Simulation summary

We ran SevenNet-l3i5 (machine-learned potential) on NbCoMo4 in Cmm2, orthorhombic and found that its average volume per atom is 15.3 Å³/atom.
When K2ThBr6 in P-31m (+1% uniaxial strain along [11-20]) is calculated with HSE06+D3(BJ), the average volume per atom is 37.8 Å³/atom.
When WMoS3Se in P3m1 (at 2 GPa) is calculated with r²SCAN+D3(BJ), the average volume per atom is 17.9 Å³/atom.
When TaWVC3 in R3, rhombohedral is calculated with HSE12s, the average volume per atom is 10.2 Å³/atom.
We ran LDA on Te2As2S in R-3m, rhombohedral and found that its average volume per atom is 24.5 Å³/atom.
When V3TiC4 in Cmmm, orthorhombic is calculated with PBEsol, the average volume per atom is 9.0 Å³/atom.
When CaMg6Y in P-6m2, hexagonal is calculated with r2SCAN, the average volume per atom is 25.9 Å³/atom.
When FeCo3Sn8 in P422 is calculated with BEEF-vdW, the average volume per atom is 18.8 Å³/atom.